Calculated properties

Task: estimate the scalar-relativistic r2SCAN result for an isolated pair of neutral O and In atoms (lowest electronic state found, the interaction energy over the bare nuclei's repulsion) (remark: not checked against measurements).
Answer: screening function at r = 1.8 Å -0.00116